| crystal | space group | method | result |
|---|---|---|---|
| Pb2FeBiO6 | Fm-3m | hybrid DFT (HSE06) | largest spin moment on one atom 4.199 μB |
| vacancy-ordered double perovskite SnCs2Br6 | - | PBEsol+D3(BJ)-ATM+SOC | volume 32 Å³/atom |
| Hg2STe | I-42d | hybrid DFT (HSE06) | volume 30 Å³/atom |
| In4AuPd5 | P4/mmm | MACE-MPA-0 (machine-learned potential) | bulk modulus 111 GPa |